Calculated properties

r2SCAN+rVV10 run on Ba₄PdP (P2/m) finished: Ba 5d PDOS at EF (states/eV/Ba atom) = 0.44, Pd 4d PDOS at EF (states/eV/Pd atom) = 0.022, P 3p PDOS at EF (states/eV/P atom) = 0.18
r2SCAN+U run on InW₂O₂F₆ (Cm) finished: In 5s PDOS at EF (states/eV/In atom) = 0.001, In 5p PDOS at EF (states/eV/In atom) = 0.005, W 5d PDOS at EF (states/eV/W atom) = 0.25, O 2p PDOS at EF (states/eV/O atom) = 0.062, F 2p PDOS at EF (states/eV/F atom) = 0.011
DFT (r2SCAN) run on Co₂RhPt₉ (P4/mmm) finished: Co 3d PDOS at EF (states/eV/Co atom) = 0.37, Rh 4d PDOS at EF (states/eV/Rh atom) = 1.24, Pt 5d PDOS at EF (states/eV/Pt atom) = 0.92
DFT (r2SCAN) run on Sc₂N (R-3m) finished: Sc 3d PDOS at EF (states/eV/Sc atom) = 0.75, N 2p PDOS at EF (states/eV/N atom) = 0.029
DFT (r2SCAN) run on Ba₂SrAg (Cmcm) finished: Ba 5d PDOS at EF (states/eV/Ba atom) = 1.14, Sr 4d PDOS at EF (states/eV/Sr atom) = 0.76, Ag 4d PDOS at EF (states/eV/Ag atom) = 0.026
r2SCAN+rVV10 run on BaZn (P6₃/mmc) finished: Ba 5d PDOS at EF (states/eV/Ba atom) = 0.52, Zn 3d PDOS at EF (states/eV/Zn atom) = 0.003
DFT (r2SCAN) run on La₃Rh₂ (R-3) finished: La 5d PDOS at EF (states/eV/La atom) = 0.71, La 4f PDOS at EF (states/eV/La atom) = 0.069, Rh 4d PDOS at EF (states/eV/Rh atom) = 0.20
DFT (r2SCAN) run on YMn₃Ni₂ (Amm2) finished: Y 4d PDOS at EF (states/eV/Y atom) = 0.74, Mn 3d PDOS at EF (states/eV/Mn atom) = 0.48, Ni 3d PDOS at EF (states/eV/Ni atom) = 0.30
DFT (r2SCAN) run on PdV4S8 (I-4m2) finished: Pd 4d PDOS at EF (states/eV/Pd atom) = 0.50, V 3d PDOS at EF (states/eV/V atom) = 0.20, S 3p PDOS at EF (states/eV/S atom) = 0.13
DFT (r2SCAN) run on VPd6Au5 (Immm) finished: V 3d PDOS at EF (states/eV/V atom) = 1.00, Pd 4d PDOS at EF (states/eV/Pd atom) = 0.36, Au 5d PDOS at EF (states/eV/Au atom) = 0.11
DFT (r2SCAN) run on CrCo (Pm-3m) finished: Cr 3d PDOS at EF (states/eV/Cr atom) = 0.79, Co 3d PDOS at EF (states/eV/Co atom) = 0.25